Computed values

## ZrPbBa2O6 (01-12) surface (R-3)
DFT (r2SCAN) results
surface energy: 1.09 J/m²

## Be2PoTe (I-42d)
DD-r2SCANH with spin-orbit coupling results
calculated band gap: 2.09 eV